First-principles data

We ran HSE06 on monoclinic MgAgInSeS2 (Cm) (remark: doubtful: it includes the strain energy of another functional's geometry) and found that its energy of mixing from MgAgInSe3 and MgAgInS3 in the Cm structure is 11.57 meV/atom.